Computed values

r²SCAN gives K2BaPb4 (C2/c) an orbital-resolved DOS at E<sub>F</sub> for Ba 5d (eV⁻¹ per Ba atom) of 0.074, an orbital-resolved DOS at E<sub>F</sub> for Pb 6s (eV⁻¹ per Pb atom) of 0.011 and an orbital-resolved DOS at E<sub>F</sub> for Pb 6p (eV⁻¹ per Pb atom) of 0.10.

r²SCAN gives cubic perovskite SRO a mean local plus induced spin moment per Ru atom of 2.04 μB.